## tetragonal ordered Li₂S₀.₅Se₀.₅ (P4/mmm, No. 123), N replacing S, 1 in every 4 substituted
mBJ results
total spin moment ms of the cell: 1 μ_B
max. atomic spin moment ms: 0.541 μ_B